{"compound": "ordered FeS0.25Te0.75", "space_group": "Pmm2, #25", "method": "PBE+D3(BJ)", "magnetic moment per atom [μB per atom]": 0.89}
{"compound": "In6Al2N7As", "space_group": "Cm", "method": "DFT (PBE)", "volume [Å³/atom]": 15.9}
{"compound": "InAu2Ag", "space_group": "F-43m, #216", "method": "DFT (PBEsol)", "remark": "without LO-TO splitting", "highest phonon wavenumber at q = 0 (without LO–TO splitting) [1/cm]": 135}
{"compound": "NbTaS5", "space_group": "Pm, #6", "method": "DFT (PBEsol)", "remark": "doubtful: it includes the strain energy of another functional's geometry", "formation energy per atom [eV per atom]": -0.65}
{"compound": "CaAg2O2", "space_group": "C2/c, #15", "method": "revPBE", "conduction-band effective mass [m₀]": 0.83}
{"compound": "demicheleite-(Br) (BiSBr)", "space_group": "Pnma, #62", "system": "uniaxial strain ∥ [001]: +2.4%, transverse dimensions constant", "method": "PBE+D3(BJ)", "strain energy E_s [meV per atom]": 1.097, "applied uniaxial stress (σ > 0 for tension) [GPa]": 0.638}
{"compound": "W3Ta2N5", "space_group": "P-6m2, #187", "system": "under biaxial strain of +0.8% in the (0001) plane", "method": "TPSS", "density of electronic states g(E) within roughly 0.2 eV on either side of the Fermi level [states/eV per atom]": 0.364}
{"compound": "NaYO2", "space_group": "R-3m", "method": "DFT (PBEsol)", "formation energy per atom [eV per atom]": -2.97}
{"compound": "Al2NiCo", "space_group": "Pm, #6", "method": "LAK", "remark": "doubtful: it includes the strain energy of another functional's geometry", "formation energy per atom [eV per atom]": -0.21}
{"compound": "VScSi2", "space_group": "Pmn21, #31", "system": "(001)-plane biaxial strain: +2%, cell clamped out of plane", "method": "DFT (PBE)", "strain energy E_s [meV per atom]": 11.40, "mean biaxial stress (tension positive) [GPa]": 5.713}
{"compound": "ordered Sc0.25Ga0.75N", "space_group": "Pm-3m, #221", "system": "under biaxial strain of +1% in the (110) plane", "method": "DFT (PBEsol)", "lowest zone-center optical phonon frequency (negative if imaginary) [1/cm]": 102.5}
{"compound": "ordered Bi2S1.5Te1.5", "space_group": "Immm, #71", "system": "under 2 GPa", "method": "r2SCAN+rVV10", "density of electronic states g(E) within roughly 0.2 eV on either side of the Fermi level [states/eV per atom]": 0.610}